cubic diamond (Fd-3m) with 1.56% substitution of C by Al (dopant density 2.8×10²¹ cm⁻³), periodic dopants in charge state q = 0, undoped lattice parameters from r2SCAN / r2SCAN meta-GGA (remark: not checked against measurements) / calculated lattice-strain contribution to the doping-induced band gap change: -0.065 eV
Ge:Cd (Fd-3m, [Cd] = 6.8×10²⁰ cm⁻³, 1.56% of Ge sites), periodic dopants in charge state q = 0, undoped lattice parameters from r2SCAN / r2SCAN meta-GGA (remark: not checked against measurements) / calculated lattice-strain contribution to the doping-induced band gap change: -0.023 eV
GaSb (F-43m) with Sc on 3.12% of the Ga sites (5.5×10²⁰ cm⁻³), periodic array of neutral dopants, at the undoped r2SCAN+rVV10 lattice / r2SCAN meta-GGA (remark: not checked against measurements) / calculated lattice-strain contribution to the doping-induced band gap change: -0.064 eV